r2SCAN+rVV10 gives the reaction Hf-O + H2 → Hf-H + H-O of one molecule with one Hf-O bond in amorphous HfAl2O5 (at one 2.11 Å bond picked as typical, with the attacked Hf bonded to 7 O, and the leaving O to 2 Al and 1 Hf at angles of 100° and 101° to the bond, in the product) (remark: a learned potential made the glass; other bonds change too; the attacked bond doesn't fully break) a distance between the attacked Hf and the leaving O of 2.41 angstrom, a r(Hf_attacked–H_mol) for the molecule's attacking atom of 1.95 angstrom, a r(attacking H···transferred H) of 1.86 angstrom and an interatomic distance between the departing O and the migrating H of 0.98 angstrom.